We ran ωB97X-D3(BJ) on the abstraction saddle point of the gas-phase reaction MoO2Br2 + SiCl3 → MoO2Br + SiBrCl3 (along the doublet reaction coordinate) and found that its imaginary frequency magnitude is 45 cm^-1, its molybdenum–silicon interatomic distance for the additional bond joining the reactants is 2.77 Å, its Mayer bond order for the additional inter-reactant Mo-Si bond is 0.45, its Hirshfeld fragment charge (first reactant) is -0.09 e and its sum of atomic spin populations over the first reactant is 0.70.

When gaseous SiEt(OMe)2 (name: ethyldimethoxosilicon) is calculated with ωB97X-D3(BJ), the lowest single-ligand methoxide spin population (Hirshfeld analysis) is 0.09 and the max. Hirshfeld spin population of one OCH3 group is 0.10.

We ran RPBE//rev-vdW-DF2 on the reaction Rh(Me-amd)* + O* → Rh(CH3NC(CH3)NCH2)* + OH* on Rh(111) (Me-amd: N,N'-dimethylacetamidinate) (remark: this method puts whole depositions too far uphill) and found that its surface reaction energy ΔE, each adsorbate in its own cell is 0.25 eV.

We ran LAK on r²SCAN geometries on an O atom (bonded to 2 In, 1 Ga and 1 Zn; 2.58 Å from the defect) at an O vacancy (charge 0; the missing O was bonded to 1 In, 2 Ga and 1 Zn; nearest metals In at 1.6 Å, Zn at 2.0 Å, Ga at 2.3 Å, Ga at 2.5 Å and Ga at 2.8 Å) in amorphous InGaZnO4 (remark: such values missed their lab check; a learned potential made the glass) and found that its ¹⁷O QCC (C_Q) is 4.51 MHz.

We ran DLPNO-CCSD(T)/CBS//B3LYP-D4 plus ωB97M-V/SMD solvation on SiF3(CH3) + NH2OH → CH4 + SiF3(ONH2) (in water) (1 M undissociated species in pure water, implicit solvent only) (remark: checked against only a few measurements) and found that its ΔG_rxn at 25 °C is -68.0 kJ mol⁻¹.

We ran HSE06 on r²SCAN+rVV10 geometries on HfO2 in the orthorhombic Pbcn structure with 6.25% Te substitution on the cation sublattice (fully relaxed, single Hf30Te2O64 SQS) (remark: not checked against measurements) and found that its computed Eg (counting any defect levels) is 4.6 eV.

When the reaction MoCl5 → MoCl4* + Cl* at a full inhibitor layer of bis(dimethylamino)dimethylsilane (bound by SiMe2(NMe2)2 + H* → SiC4H12N* + C2H7N; 2.0 per nm²), less one molecule per cell, on amorphous TiO2 surface bearing 4.1 OH groups per nm² (supercell area of 1.46 nm²) is calculated with rev-vdW-DF2//r²SCAN+rVV10 (remark: not checked against measurements; from a constrained structure, not a true saddle; one patch of a glass that a learned potential made), the TS energy relative to separated reactants is -0.95 eV, the ETS − EIS, with the adsorbed state as initial state (IS) is 0.32 eV and the inhibitor-induced shift in transition-state energy (inhibited minus uninhibited surface, each at its best site) is 0.16 eV.

We ran transition-state theory on ωB97M-V//r²SCAN+rVV10 on the reaction [C5H7O2]* + HfCpCl3 → Cl* + [C5H7O2]Hf(C5H5)Cl2 (HfCpCl3 = trichloro(cyclopentadienyl)hafnium) at a full inhibitor layer of acetylacetone (enol) (bound by Hacac + NH2* → C5H7O2* + NH3; 3.4 per nm²), less one molecule per cell, on a-Si3N4 surface bearing 4.3 NH2 groups and 4.3 NH groups per nm² (10 Pa gas pressure, 1.16 nm² cell) (remark: not checked against measurements; its edge-sharing tetrahedra may be unusually reactive; one patch of a glass that a learned potential made; the slab has a lower form; with estimated vibrations) and found that its lg(k/s⁻¹) for the reaction starting from the adsorbed state, 250 °C is -8.7.

When the gas-phase reaction Te(iPr)2 + HF → Te(iPr)F + C3H8 is calculated with ωB97M-V//PBE0-D3(BJ) (remark: not checked against measurements; the barrier from the reactants' complex may be much higher), the one-step activation enthalpy at 298 K relative to the separated reactants is 208.9 kJ mol⁻¹, the ΔG^‡ at 298 K, 1 bar for one step, referenced to isolated reactants is 247 kJ mol⁻¹, the ΔG^‡ at 500 K, 1 bar for one step, referenced to isolated reactants is 274 kJ mol⁻¹ and the ΔG^‡ at 700 K, 1 bar for one step, referenced to isolated reactants is 301 kJ mol⁻¹.

We ran r2SCAN on diffusion of interstitial hydrogen in quartz (silica) (P3221) (path: the lowest for long-range travel along one line, charge -1) (remark: a rival form or path lies close; not checked against measurements) and found that its pressure derivative of the migration barrier, dE_m/dP is -5.4 Å3, its rate of change of the diffusion barrier with equibiaxial tensile strain in the (001) plane is 40 meV/%, its lower limit over orientations of the slope of hopping barrier versus tensile strain, uniaxial loading along [100] is 14 meV/% and its (∂Em/∂ε)_max over orientations, uniaxial stress along [100], tension positive is 22 meV/%.

When an O atom (bonded to 2 In and 1 Ga; to 3 In and 1 Ga without the defect; 3.13 Å from the defect) at an O vacancy (charge 0; the missing O was bonded to 1 In and 2 Ga; nearest metals Ga at 1.4 Å, Ga at 1.6 Å, In at 2.6 Å, In at 3.8 Å and In at 3.9 Å) in amorphous In-Ga oxide (In:Ga = 1:1) is calculated with LAK on r²SCAN geometries (remark: such values missed their lab check; a learned potential made the glass), the ¹⁷O QCC (C_Q) is -2.47 MHz.

When the reaction Mo(CO)6 → Mo(CO)5* + CO at a full inhibitor layer of benzotriazole (bound by benzotriazole + OH* → C6H4N3* + H2O; 3.6 per nm²) on amorphous Al2O3 surface bearing 7.2 OH groups per nm² (supercell area of 1.11 nm²) is calculated with ωB97M-V//r²SCAN+rVV10 (remark: not checked against measurements; from a constrained structure, not a true saddle; one patch of a glass that a learned potential made; the slab has a lower form), the TS energy relative to separated reactants is 5.03 eV and the ETS − EIS, with the adsorbed state as initial state (IS) is 5.70 eV.

We ran r2SCAN on In,Ta-codoped polar orthorhombic ZrO2 (Pca2₁) with 6.25% In and 6.25% Ta on the cation sites (unstressed, one Zr28In2Ta2O64 SQS, +P to −P along the lowest unconstrained path located, 32 f.u. switched) (remark: not checked against measurements) and found that its energy barrier for polarization reversal is 36.8 meV per formula unit.

We ran HSE06 on freestanding monolayer 2H-MoS2 with CH at the S site (remark: the spin is unsure; such sites, shapes and spins missed their lab check) and found that its net magnetic moment from spin at q = +1 is 0.0 μB.

We ran PBE0-D3(BJ)/SMD//B3LYP-D4 on Si-H oxidation of SiH2F-H by HO2⁻(aq) (stepwise oxidative pathway, 1 M etchant, 3 added explicit waters) (remark: this method missed its lab check; the change with temperature is unreliable) and found that its log10 of the Eyring rate constant per bond (s⁻¹) at 80 °C and 1 M etchant is 4.7.

We ran r²SCAN-D4/SMD//B3LYP-D4 on Sn–O bond cleavage in Sn(OH)3-OSn(OH)3 (a cluster model of SnO2) by HF in aqueous solution (2 additional explicit H₂O, etchant at 1 mol L⁻¹, path starting with binding of the new group at the metal center) (remark: this method missed its lab check; the metal has fewer neighbors than in many solids, so may react far more easily than its film; the metal may hold too few waters; ωB97M-V's barriers on metals are below measured ones; forms with a further bridge, which can be much lower, were left out) and found that its ΔG‡(25 °C, largest rise from reactants or any earlier minimum) is 42.9 kJ mol⁻¹ and its log10 of the Eyring rate constant per bond (s⁻¹) at 25 °C and 1 M etchant is 5.3.

We ran r²SCAN with HSE06 band edges on titanium incorporated on the aluminum sublattice in Al7InN8 (Cm) (ordered alloy, 4-fold N-coordinated 4b site, mean host bond length 1.90 Å, pure-element chemical potentials) (remark: not checked against measurements) and found that its formation energy with the Fermi level at midgap is -0.12 eV and its favored charge state for the Fermi level at the gap center is 1 e.

When the reaction H2(g) + Cl* → H* + HCl(g) (exchange with a surface group; the two bonds swap partners) at a surface Si atom on chlorine-passivated silicon (001) 2×1 surface at +3.0% strain parallel to the surface (surface supercell of 2.51 nm²) is calculated with r²SCAN+rVV10, the ZPE shift of the forward reaction barrier, from the adsorbed state is 0.05 eV, the ZPE correction to the transition state energy, referenced to the separated reactants is 0.08 eV, the zero-point vibrational contribution to ΔE_ads in the pre-reaction state is 0.03 eV and the ZPE correction to the reaction energy, separated reactants → separated products is 0.08 eV.

When one Ni atom on free-standing pristine monolayer 1H-MoS2 is calculated with rev-vdW-DF2 on r²SCAN+rVV10 geometries (remark: not checked against measurements), the through-plane migration barrier across the sheet from the landing site is 3.55 eV.

We ran ωB97M-V//r²SCAN+rVV10 on octafluorocyclobutane adsorbed on Si0.5Ge0.5(100)-(2×1), with one Cl on each dimer atom (coverage 0.82 per nm², intact) (remark: not checked against measurements; one random arrangement of the alloy) and found that its binding energy to the surface (negative if bound) is -0.26 eV.

When a Ga atom (bonded to 4 O; 3.60 Å from the defect) at an O vacancy holding one H (charge -1; as H on metal; the missing O was bonded to 2 Ga and 1 Zn; nearest metals Ga at 1.2 Å, Ga at 1.8 Å, Zn at 2.5 Å, Ga at 3.3 Å and Ga at 3.3 Å) in amorphous Ga-Zn oxide (Ga:Zn = 5:1) is calculated with r2SCAN (remark: not checked against measurements; a learned potential made the glass; metals trap two of the electrons, and in HSE06 such forms are almost never as stable as charge +1; without the cell's charged background, about 0.2 eV higher per unit of positive charge; with the core hole its sign may differ), the initial-state contribution to the Ga 1s binding energy shift from the average over Ga atoms in the defect-free film is -0.07 eV and the initial-state ΔBE(Ga 1s) vs. the same atom without the defect is -0.26 eV.

When N(CH3)2 transfer from adsorbed AlH(N(CH3)2) to the W(110) surface (leaving adsorbed AlH) is calculated with rev-vdW-DF2 (remark: this method missed its lab check), the activation barrier relative to the adsorbed reactant is 0.65 eV.

When an ordered monolayer of the phosphonic acid C10H6F17O3P (R-PO(OH)2 → RPO3H* + H*, R = 1H,1H,2H,2H-perfluorodecyl, H* on a surface anion) on pristine m-HfO2(001) is calculated with BEEF-vdW on rev-vdW-DF2 geometries (remark: not checked against measurements; a small difference, which magnifies errors; at one density or more, includes a rearrangement of the surface; at one density or more, protons moved, so the layer isn't quite the equation's product), the differential reaction energy per molecule from 2.53 to 3.79 molecules/nm² (negative = favorable) is -3.1 eV.

When CH3CCH adsorbed on the Si-terminated NiSi2(111) surface is calculated with detailed balance with unit sticking on optB88-vdW//rev-vdW-DF2 (remark: the same calculation in rev-vdW-DF2 missed its lab check on binding energies), the log₁₀ of the desorption rate coefficient in s⁻¹ at 200 °C is -0.3, the log₁₀ of the desorption rate coefficient in s⁻¹ at 300 °C is 2.8 and the log₁₀ of the desorption rate coefficient in s⁻¹ at 400 °C is 5.0.